With rVV10, we obtain for ZnPbS<sub>2</sub> in P4/nmm (under 2 GPa pressure) an electronic DOS in a window of about ±0.2 eV centered on the Fermi energy of 0.220 states/eV per atom.

Calculations on omega-phase Ti with RPBE yield an electronic DOS in a window of about ±0.2 eV centered on the Fermi energy of 0.924 states/eV per atom and a ⟨v<sub>F</sub>⟩ of 2.352 10⁵ m/s.